Formula & Symmetry & Case & Theory & Remark & Theoretical band gap [eV] \\
\hline
Ba3SrFe2Se9 & P3m1 & at 6 GPa & SOGGA & not the ground state & 0.00 \\
K₃Ag₂AuAs₂ & No. 12 & under biaxial strain of +2.4% in the (001) plane, other dimensions fixed & HSEsol & - & 1.64 \\
Y₄CoRhPd & No. 10 & - & hybrid DFT (HSE06) & - & 0.00 \\
Rh₄NiAuZn₆ & No. 139 & - & DFT-LDA & - & 0.00 \\
TiSiO₄ & No. 4 & - & DFT-LDA & - & 3.61 \\
Lu₃RuGa₂Zn₃ & No. 189 & - & hybrid DFT (HSE06) & - & 0.00 \\
NpOs2Si2 & I4/mmm & - & LDA (VWN) & - & 0.00 \\
Ag₂ZnAsSeS₃ & No. 8 & Cm ordered phase, 50% dissimilar pairs & hybrid DFT (HSE06) & doubtful: the cells may differ in a second way, such as a distortion that only some of them made, so their differences needn't come from the stated change & 0.49 \\
Ba2CuO3 & Immm & - & PBEsol+DMFT & - & 0.00 \\
Li₂BeSnSe₄ & No. 82 & at 0.5 GPa & hybrid DFT (HSE06) & - & 2.91 \\
SnGe2 & P6222 & - & hybrid DFT (HSE06) & - & 0.00 \\
hexagonal Na₂CO₃ & - & -1.5% (0001) biaxial strain & DFT-LDA & - & 3.19 \\